Simulation summary

At the r2SCAN+rVV10 level, a (001)-oriented surface of Cs-Au-Cd compound CsAu2Cd2 (I4/mmm) shows an electron work function of 2.13 eV. According to DFT-r2SCAN, AsCu3Re6S7Te3Zn (R3c) has a net spin moment of 0.00 Bohr magnetons per atom. At the r2SCAN+rVV10 level, HgZn3Te4 (I-42m) shows an incompressibility of 50 GPa. According to AMSET without the carriers' screening of phonons (r2SCAN's bands fitted to HSE06's, with spin-orbit coupling), the yttrium bismuth oxide YBiO4 (P2/c) has a μp at 600 K from AMSET of 0.0 cm2/V·s, a p-type PF_max (AMSET, 600 K) of 1.6 μW/(cm K²), a S (AMSET, p = 10¹⁹ cm⁻³, T = 600 K) of 536 μV/K, a dimensionless figure of merit at 600 K, optimized over hole concentration, for an assumed phonon thermal conductivity of 0.09, a μh (AMSET, 600 K, second-best axis) of 0.0 cm2/V·s and a Fröhlich scattering rate for holes in the pristine material at 600 K of 796.1 per ps.